First-principles data

When Tm (P63/mmc) is measured, the ordered moment is 7 μB (hexagonal, for Tm, neutron diffraction). HSE06+D3 gives hexagonal close-packed Tm (remark: 4f moments left out) a local spin moment on Tm of 0.37 Bohr magnetons.